Computed values

According to HSEsol, W substituting for Ti (6-fold site) in Ti10CuSb5 (C2) (1 in 20) has an average DOS within approximately ±0.4 eV of the Fermi level of 0.533 states/eV per atom.

According to vdW-DF-C09, tin replacing antimony (Sn_Sb) (site 1 of 2) in Al5 As3 Sb2 (Cm) (sublattice concentration 1/6) (remark: doubtful: it includes the strain energy of another functional's geometry) has a substitution energy E_sub of 1.17 eV.